First-principles data

At the PBE+U level, Na₂Mn₃Te₃O₁₆ [C2] shows a unit cell dimension a of 9.381 Å, a b-axis length of 11.61 Å, a c-axis lattice parameter of 6.781 Å and an angle β between the conventional lattice vectors a and c of 129.7 °.
According to r2SCAN, intermetallic LaNiGa₂ [Cmmm] (under 3 GPa) has a longest La–neighbour distance in the first coordination sphere of 3.339 Å and a relative volume variation of -3.070 %.